Simulation summary

When a Ga atom (with a share of the trapped electrons; neighbours O at 1.93, 1.96 and 2.00 Å; nearest metal In at 2.80 Å; 1.57 Å from the defect) at an O vacancy (charge 0; the missing O was bonded to 3 In and 1 Ga; nearest metals Ga at 1.6 Å, In at 2.1 Å, In at 2.6 Å, In at 2.6 Å and Ga at 3.6 Å) in a-InGaO (In:Ga = 1:1) is calculated with HSE06 ΔSCF on r2SCAN geometries (remark: not checked against measurements; a learned potential made the glass), the ΔBE(Ga 2p) relative to the Ga mean in the defect-free film is -0.11 eV. When a Ga atom (bonded to 4 Sb at 2.63 to 2.67 Å; 6.7 Å into the GaSb from the interface) in a stack of Ga-terminated GaSb(001)/Al2O3 heterostructure is calculated with HSE06 ΔSCF (remark: atoms' shifts narrowly missed their lab check; one small model of the interface), the core-level shift (CLS) of Ga 2p from its mean binding energy at interior sites of the GaSb is 0.02 eV. We ran r2SCAN ΔSCF on HSE06 geometries on a Ga atom (bonded to 3 N at 2.01 to 2.04 Å and 1 Si at 2.48 Å; 1.8 Å from the defect's centre; 0.5 Å into the GaN from the interface at the Ga face (0001) of GaN) at an O vacancy (charge 0; 0.7 Å into the amorphous SiO2 from the interface at the Ga face (0001) of GaN) in a stack of polar-oriented GaN with SiO2 overlayers (remark: atoms' shifts narrowly missed their lab check; one small model of the interface) and found that its Ga 2p binding energy minus its average over interior sites of the GaN without the defect is -0.39 eV. We ran LAK ΔSCF on r2SCAN geometries on a Ga atom (neighbours O at 1.81, 1.87, 1.87, 2.01 and 2.20 Å; nearest metal Zn at 2.82 Å) in amorphous In-Ga-Zn oxide (In:Ga:Zn = 5:1:3) (defect-free, quenched sample 6) (remark: not checked against measurements; a learned potential made the glass) and found that its ΔBE(Ga 2p) relative to the Ga mean in the defect-free film is -0.13 eV. We ran HSE06 ΔSCF on r2SCAN geometries on substitutional bismuth on the gallium site in ZB GaAs (charge 0, atom: Ga with 4 As at 2.42 to 2.46 Å, 4.1 Å from the defect) (remark: such values missed their lab check, which had only other elements; one k-point can split like atoms by about 0.3 eV) and found that its Ga 2p core-level shift relative to the perfect crystal is -0.01 eV. When a Ga atom (bonded to 4 N at 1.95 to 1.96 Å; 3.4 Å from the defect's centre; 4.2 Å into the Al0.25Ga0.75N from the interface at the Ga face (0001) of GaN) (the higher in binding energy of 2 such) at interstitial H (charge +1; 5.3 Å into the Al0.25Ga0.75N from the interface at the Ga face (0001) of GaN) in a stack of pseudomorphic Al0.25Ga0.75N on GaN(0001) is calculated with r2SCAN ΔSCF on HSE06 geometries (remark: atoms' shifts narrowly missed their lab check; one small model of the interface; the alloy is an ordered stand-in), the Ga 2p core-level shift relative to the same atom in the defect-free structure is 0.30 eV. We ran LAK ΔSCF on r2SCAN geometries on a Ga atom (neighbours O at 1.77, 1.86, 1.86 and 1.93 Å; nearest metal Ga at 3.15 Å) in amorphous In-Ga oxide (In:Ga = 1:2) (defect-free, quenched sample 7) (remark: not checked against measurements; a learned potential made the glass) and found that its ΔBE(Ga 2p) relative to the Ga mean in the defect-free film is -0.19 eV. When a Ga atom (neighbours O at 1.81, 1.82, 1.83 and 1.86 Å; nearest metal Zn at 2.81 Å; 2.29 Å from the defect) at interstitial H (charge +1; as a hydroxyl; nearest metals Ga at 2.3 Å, Ga at 2.3 Å, Zn at 2.4 Å, Ga at 2.7 Å and Zn at 3.0 Å) in amorphous Ga-Zn oxide (Ga:Zn = 1:1) is calculated with r2SCAN ΔSCF (remark: not checked against measurements; a learned potential made the glass; includes a lasting rearrangement of the glass; without the cell's charged background, about 0.2 eV higher per unit of positive charge), the ΔBE(Ga 2p) relative to the Ga mean in the defect-free film is -0.14 eV. When a Ga atom (neighbours O at 1.85, 1.87 and 1.87 Å; H at 1.61 Å; nearest metal Zn at 2.87 Å; 1.61 Å from the defect) at an O vacancy holding one H (charge +1; as H on metal; the missing O was bonded to 2 Ga and 2 Zn; nearest metals Zn at 1.7 Å, Ga at 1.9 Å, Ga at 2.3 Å, Zn at 2.4 Å and Ga at 3.4 Å) in amorphous multicomponent oxide with In, Ga and Zn cations in a mole ratio of 1:3:2 is calculated with LAK ΔSCF on r2SCAN geometries (remark: not checked against measurements; a learned potential made the glass; without the cell's charged background, about 0.2 eV higher per unit of positive charge), the ΔBE(Ga 2p) relative to the Ga mean in the defect-free film is 0.22 eV. When a Ga atom (neighbours O at 1.86, 1.90, 1.95 and 2.27 Å; H at 1.55 Å; nearest metal Ga at 2.86 Å; 1.55 Å from the defect) at an O vacancy holding one H (charge +1; as H on metal; the missing O was bonded to 2 Ga and 1 Zn; nearest metals Ga at 1.7 Å, Zn at 3.0 Å, Ga at 3.0 Å, Ga at 3.2 Å and Ga at 3.5 Å) in a-GaZnO (Ga:Zn = 2:1) is calculated with LAK ΔSCF on r2SCAN geometries (remark: not checked against measurements; a learned potential made the glass; includes a lasting rearrangement of the glass; without the cell's charged background, about 0.2 eV higher per unit of positive charge), the ΔBE(Ga 2p) relative to the Ga mean in the defect-free film is -0.19 eV. We ran r2SCAN ΔSCF on a Ga atom (with a share of the trapped electrons; neighbours O at 1.88, 1.90 and 1.91 Å; nearest metal In at 2.68 Å; 1.76 Å from the defect) at an O vacancy (charge 0; the missing O was bonded to 1 In, 2 Ga and 1 Zn; nearest metals Ga at 1.8 Å, In at 1.8 Å, Zn at 2.5 Å, Ga at 2.5 Å and Ga at 3.5 Å) in amorphous In-Ga-Zn oxide (In:Ga:Zn = 3:2:1) (remark: not checked against measurements; a learned potential made the glass) and found that its ΔBE(Ga 2p) relative to the Ga mean in the defect-free film is -0.16 eV. We ran r2SCAN ΔSCF on a Ga atom (neighbours O at 1.85, 1.88, 1.89 and 1.91 Å; nearest metal Zn at 2.93 Å; 2.15 Å from the defect) at an O vacancy (charge +2; the missing O was bonded to 1 In and 2 Ga; nearest metals Ga at 1.9 Å, In at 2.0 Å, Ga at 2.2 Å, In at 2.9 Å and Ga at 3.6 Å) in amorphous multicomponent oxide with In, Ga and Zn cations in a mole ratio of 2:3:1 (remark: not checked against measurements; a learned potential made the glass; includes a lasting rearrangement of the glass; without the cell's charged background, about 0.2 eV higher per unit of positive charge) and found that its ΔBE(Ga 2p) relative to the Ga mean in the defect-free film is 0.40 eV.